crystal & space group & system & method & E_f [eV atom⁻¹] & measured \\
\hline
SrFeO(BO3) & P-6, hexagonal & - & r2SCAN & -2.53 & - \\
Tl2HgGeTe4 & I-42m, tetragonal & - & r2SCAN+rVV10 & -0.24 & - \\
SrHgSbH & P3m1 & - & r2SCAN & -0.56 & - \\
Li2Co3 & P4/nmm, tetragonal & - & PBEsol & 0.11 & - \\
SrIBr (strontium bromide iodide) & Pbcm, orthorhombic & - & r2SCAN+rVV10 & -2.19 & - \\
Bi2O3 (bismuth(III) oxide) & R-3c, rhombohedral & - & rev-vdW-DF2 & -1.29 & Bi2O3 (monoclinic, P21/c): formation enthalpy = -574 kJ/mol, or -1.19 eV/atom (298 K) \\
Rb2AgFeCl6 & C2/m, monoclinic & - & r2SCAN+U+rVV10 & -1.51 & - \\
Mn2CrBrCl5 & Cm, monoclinic & - & r2SCAN+U+rVV10 & -1.46 & - \\
Ni3Sn4 & C2/m, monoclinic & - & r2SCAN & -0.17 & formation enthalpy = -168 kJ/mol (298 K) \\
PbFCl-type bismuth oxide bromide & - & - & vdW-DF-cx & -1.21 & formation enthalpy = -1.03 eV/atom \\
Rb2SiO3 & Cmcm & - & HSE06 & -2.32 & Rb2SiO3 (phase not stated): formation enthalpy = -366.38 kcal/mol, or -2.648 eV/atom (298 K) \\
LiCuSnBr6 & R3, rhombohedral & - & HSEsol & -0.84 & - \\
Mo3Zn & Pm-3n, cubic & - & r2SCAN & 0.03 & - \\
CaUAu4Ga4 & P4mm, tetragonal & - & PBE & -0.40 & - \\
RbCuMnTe2 & Cmme, orthorhombic & - & r2SCAN+rVV10 & -0.72 & - \\
Tl3CuF6 & C2/m, monoclinic & - & r2SCAN & -1.90 & - \\
La2Lu4O9 & C2/m, monoclinic & - & HSE06 & -3.54 & - \\
Cu4SiAs2P6 & P-1, triclinic & - & r2SCANh & -0.15 & - \\
YMnIn & P3m1, trigonal & - & r2SCAN & -0.31 & - \\
Zn2SiS4 & I-42m, tetragonal & - & r2SCAN & -0.89 & - \\
Zr2V3Co & P63/mmc, hexagonal & - & PBE & -0.14 & - \\
RbAg2PO4 & I-42m & - & HSE06 & -1.53 & - \\
Sc3V2F15 & Pm & - & r2SCAN+U & -3.83 & - \\
U2Fe2Sn & P4/mbm, tetragonal & - & r2SCAN & -0.01 & - \\
Ba2Fe2O5 & P21 & - & r2SCAN & -2.33 & - \\
SrMg2N2 & P-3m1 & - & r2SCANh & -0.86 & - \\
NaIr2P2 & P3121 & - & r2SCAN & -0.66 & - \\
Rb2Co2O5 & C2/m, monoclinic & - & r2SCAN+rVV10 & -1.33 & - \\
RbZn4TlSb4 & C2, monoclinic & no spin & r2SCAN & -0.17 & - \\
La2Fe2Co12Zn3 & Cm, monoclinic & - & r2SCAN & -0.04 & - \\
MnHfF6 & R-3, rhombohedral & - & r2SCAN+U & -3.67 & - \\
PaCl4F & I4/m, tetragonal & - & r2SCAN+rVV10 & -2.51 & - \\